First-principles data

At the r²SCAN level, Mo2PtCu (Pmm2) shows a density of 12.94 g/cm^3, an average nearest-neighbor distance of 2.665 angstrom, a lattice parameter a of 2.688 angstrom, a length of lattice vector b of 4.408 angstrom, a length of lattice vector c of 4.878 angstrom and an average of the 12 shortest interatomic distances from the Cu site of 2.729 angstrom.

At the r²SCAN level, ordered HgS0.6Se0.4 (R3m) shows a density of 7.613 g/cm^3, an average nearest-neighbor distance of 2.597 angstrom, a lattice parameter a of 4.262 angstrom, a length of lattice vector c of 52.30 angstrom and an average of the 4 shortest interatomic distances from the Hg site of 2.613 angstrom.

According to r²SCAN, c-BP (under uniaxial strain of -3.6% in the [001] direction) has a density of 3.051 g/cm^3, an average nearest-neighbor distance of 1.948 angstrom, a minimum distance from B to its nearest neighbors of 1.948 angstrom, a d_max from B to its first coordination shell of 1.948 angstrom and a mean lateral strain ε_lat of 0.690 %. Experiment gives unstrained BP (cubic, F-43m) a density of 2.97 g/cm³.

According to r²SCAN, Sc2Pd2PBiO2 (P4mm) has a density of 7.024 g/cm^3, an average nearest-neighbor distance of 2.283 angstrom, a lattice parameter a of 3.800 angstrom, a length of lattice vector c of 9.410 angstrom and an average of the 4 shortest interatomic distances from the Sc site of 2.108 angstrom.

At the HSE level, ordered Cs0.5K0.5MgSb0.75As0.25 (I4mm) shows a density of 3.618 g/cm^3, an average nearest-neighbor distance of 3.106 angstrom, a lattice parameter a of 6.805 angstrom, a length of lattice vector c of 17.48 angstrom, an average distance between Sb and its 4 nearest neighbours of 2.920 angstrom and an average distance between As and its 4 nearest neighbours of 2.757 angstrom.

At the r²SCAN level, ordered Ba0.5Ca0.5MgAu2Sn (C222) shows a density of 8.552 g/cm^3, an average nearest-neighbor distance of 2.900 angstrom, a lattice parameter a of 6.313 angstrom, a length of lattice vector b of 12.10 angstrom, a length of lattice vector c of 6.359 angstrom and an average distance between Ba and its 16 nearest neighbours of 3.617 angstrom.

According to r²SCAN, Sc2SnTe (R3m) has a density of 5.326 g/cm^3, an average nearest-neighbor distance of 2.921 angstrom, a lattice parameter a of 4.143 angstrom, a length of lattice vector c of 21.16 angstrom and an average of the 6 shortest interatomic distances from the Sn site of 2.894 angstrom.

According to r²SCAN, In3Al2P4N (Imm2) has a density of 4.244 g/cm^3, an average nearest-neighbor distance of 2.338 angstrom, a lattice parameter a of 3.866 angstrom, a length of lattice vector b of 3.973 angstrom, a length of lattice vector c of 27.33 angstrom and an average of the 4 shortest interatomic distances from the N site of 2.169 angstrom.